Calculated properties

| formula | system | method | remark | result |
|---|---|---|---|---|
| amorphous HfO2 with 6.7 OH per 100 Å² of surface | reaction O-[C6H15Si]* + Hf(NMe2)4 → O-Hf(NMe2)3* + [C6H15Si]NMe2 (Hf(NMe2)4 = tetrakis(dimethylamido)hafnium) at a full inhibitor layer of butyl(dimethylamino)dimethylsilane (bound by SiMe2(nBu)(NMe2) + H* → SiC6H15* + C2H7N; 2.5 per nm²), less one molecule per cell,, lateral cell area 1.19 nm², under 10 Pa of gas | transition-state theory on r2SCAN+rVV10 | not checked against measurements; from a constrained structure, not a true saddle; one patch of a glass that a learned potential made; other bonds change too; with estimated vibrations | log10 of the net turnover frequency in s⁻¹ at 150 °C, neglecting competing reactions -20.5; log10 of the net turnover frequency in s⁻¹ at 250 °C, neglecting competing reactions -17.9; log10 of the net turnover frequency in s⁻¹ at 350 °C, neglecting competing reactions -16.1 |
| wurtzite-structure (B4) CoO(0001) with 5.7 bridging OH per nm², standing in for the native oxide of cobalt | tetrakis(dimethylamido)hafnium adsorbed on a full inhibitor layer of 3-hexyne (bound by hexyne + H* → C6H11*; 2.8 per nm²), less one molecule per cell,, supercell area of 1.40 nm² | r2SCAN+rVV10 | not checked against measurements; it binds more strongly between the inhibitors | molecular adsorption energy, E(surface + molecule) − E(surface) − E(molecule) -0.95 eV |
| bare Co(0001) surface | reaction MoCl5 → MoCl4* + Cl* at a full inhibitor layer of butanal (bound by butanal → C4H7O* + ½ H2; 6.1 per nm²), lateral cell area 1.47 nm², under 10 Pa of gas | transition-state theory on r2SCAN+rVV10 | not checked against measurements; a product has no bond to the surface, and might desorb; an unconfirmed saddle; the inhibitors move aside, over an unknown barrier; with estimated vibrations | log10(k_−1/s⁻¹) for the reverse step at 400 °C 0.0 |
| bare Ru(0001) surface | reaction RuO4 → RuO4* (between the inhibitors) at a full inhibitor layer of 1-octanethiol (bound by OctSH → C8H17S* + ½ H2; 5.7 per nm²), supercell area of 1.57 nm² | optB88-vdW//r2SCAN+rVV10 | not checked against measurements; the inhibitors move aside, over an unknown barrier | ΔE_rxn (separated reactants → adsorbed products) -2.04 eV |